DFT-r2SCAN gives Zr2Cr4Si3C3 (space group C2/c, no. 15) a volume of 11.9 Å³/atom.
DFT-r2SCAN gives Hf3Zr3GaSb2 (space group P-62m) a volume of 21.5 Å³/atom.
DFT-r2SCAN gives Sr2HgNpO6 (space group C2/m, no. 12) a volume of 15.5 Å³/atom.
DFT-r2SCAN gives CuAuZn4 (space group C2/m) a volume of 15.1 Å³/atom.
DFT-r2SCAN gives Sc3PtSi3 (space group C2/m, no. 12) a volume of 17.5 Å³/atom.
r²SCAN+rVV10 predicts that Y6IrTe5 (space group C2/m, no. 12) has a volume of 29.2 Å³/atom.
r²SCAN+rVV10 gives K2In3Br8 (space group C2/m, no. 12) a volume of 32.4 Å³/atom.
DFT-r2SCAN predicts that V3MoRu2 (space group Cmmm, no. 65) has a volume of 13.6 Å³/atom.